| formula | symmetry | case | method | volume [Å³ per atom] |
|---|---|---|---|---|
| cubic NbTi3N | Pm-3m | - | revTPSS | 14.3 |
| tetragonal Ag3CoSc4 | P4/mmm | +3.6% uniaxial strain parallel to [001] | PET-OMat-S (machine-learned potential) | 19.1 |
| tetragonal Pd4TiGe3 | I4/mmm | - | GGA-PBEsol | 15.1 |
| monoclinic C2F6Zn | P21/c | under 2 GPa pressure | r2SCAN+D3(BJ) | 11.5 |